Simulation summary

## the intermediate in the aqueous cleavage of the Si-H bond of Si-H on the dimer of a nine-atom cage cut from Si(100) and capped with H (a cluster model of silicon) by HF2⁻, 3 further explicit waters, etchant at 1 mol/L, associative path; at this point: adduct
ωB97M-V/SMD//B3LYP-D4 results
Wiberg bond index of the Si–H bond to the leaving group: 0.89
IAO partial charge of the central Si: 0.37 e
net atomic charge of the leaving H from IAO population analysis: -0.15 e
Wiberg index of the Si–F bond just formed: 0.26